Calculated properties

Lu₂TaBiO₈ (space group C2, monoclinic) was studied in r2SCAN+rVV10, where its computed band gap equals 1.87 eV.
Heusler VRu₂Si (pressure: 7.5 GPa) was studied in r2SCAN (remark: not the ground state), where its lattice constant a equals 5.849 Å, its density equals 9.333 g/cm³, its mean distance to the nearest neighbour equals 2.533 Å, its shortest distance from V to its first shell of neighbours equals 2.533 Å, its longest distance from V to its first shell of neighbours equals 2.533 Å and its change in volume equals -2.519 %.
Within PBEsol, La₅LuBi₂O₆ (space group Cm, monoclinic) (remark: doubtful: the gap is so narrow that the bands may be inverted) is found to have a hole mass (harmonic mean over directions) of 0.327 m_e.
Within HSE06, Zn₂SnTe₄ (space group I-4, tetragonal) (remark: doubtful) is found to have a mean electron mass of 0.36 m_e.
Within r2SCAN, NbRuCu₂ (space group P4/mmm, tetragonal) is found to have an energy of formation of -0.02 eV/atom.
Within HSE06, ZrAuIn (space group P6₃mc, hexagonal) is found to have a density of states within about 0.2 eV of the Fermi level of 0.206 states/eV per atom.
SiGe9 (space group I-4m2) (+1.6% uniaxial strain along [110]) was studied in PBEsol, where its lowest optical phonon at the zone centre (negative if imaginary) equals 61.13 cm⁻¹.
Within PBEsol, LiNbO3-type ZnSnO₃ (space group R3c, rhombohedral) (+4.5% strain along the [1-100] axis, no transverse cell relaxation) is found to have a lowest optical phonon at the zone centre (negative if imaginary) of 94.55 cm⁻¹.
Nb2CSb MAX phase (space group P63/mmc) was studied in PBEsol, where its energy of formation equals -0.50 eV/atom.
Nb2AgC (space group P63/mmc) was studied in HSE06, where its computed band gap equals 0.00 eV.
CsKGeCl₆ (space group F-43m, cubic) was studied in HISS, where its computed band gap equals 4.05 eV.
Ga₂AlN₂As (space group P3m1, trigonal) (lattice fixed to that of Ga₂AlN₂P) was studied in PBEsol, where its density of states within about 0.2 eV of the Fermi level equals 0.167 states/eV per atom.
CsHgInCl₆ (space group P312, trigonal) was studied in r2SCAN+D4, where its energy of formation equals -1.45 eV/atom.
Within PBEsol+DMFT, TiGaSi (space group Cmcm, orthorhombic) is found to have a largest lasting moment of a d shell in the paramagnet of 0.119 μB, a largest instantaneous moment of a d shell of 1.637 μB and a mass enhancement of the quasiparticles of 1.127.
Within r2SCAN, NaInO₂ (space group I-42d, tetragonal) is found to have a density of 4.566 g/cm³, a mean distance to the nearest neighbour of 2.129 Å, a lattice constant a of 5.452 Å and a mean distance from the In site to its 4 nearest neighbours of 2.063 Å.
HfTe (space group P-6m2, hexagonal) was studied in SCAN, where its computed band gap equals 0.00 eV.
CsSn₂F₅ (space group I4/mmm, tetragonal) (lattice fixed to that of CsPb₂F₅) was studied in HSE06, where its computed smallest direct gap equals 3.939 eV.
Within HSE06, SrZn₂As₂ (space group P-3m1, trigonal) (remark: doubtful: it includes the strain energy of another functional's geometry) is found to have an energy of formation of -0.80 eV/atom.
Within PBEsol, TlSbTe2 (space group R3m) (remark: without LO-TO splitting) is found to have a top optical phonon of 145 cm-1.
Ba₂ZrPdO₆ (space group Fm-3m, cubic) was studied in PET-OMat-S+D3(BJ) (machine-learned potential), where its longitudinal speed of sound in a polycrystal equals 6.305 km/s, its transverse speed of sound in a polycrystal equals 3.631 km/s and its elastic Debye temperature equals 499.6 K.
Within r2SCAN+rVV10, SrPb3S4 (space group R-3m) (+1% uniaxial strain along [1-100], other dimensions held) is found to have an energy relative to the unstrained cell of 0.813 meV/atom and a uniaxial stress, positive in tension of 0.972 GPa.
KCa₂InCl₆ (space group R3, rhombohedral) was studied in r2SCAN, where its static permittivity equals 12.0.
Within LAK, NiCu₄Al₅ (space group P4/mmm, tetragonal) is found to have a density of states within about 0.2 eV of the Fermi level of 0.196 states/eV per atom.
Mg4Zn3O7 (space group I4/mmm) (-1.5% biaxial strain in the (001) plane) was studied in PBEsol, where its volume equals 9.4 Å³/atom.